{"formula": "NbSe2IBr", "sg": "P-1", "case": "two-dimensional structure, 2-layer-thick film", "xc": "HSE12s", "calculated energy band gap [eV]": 1.9}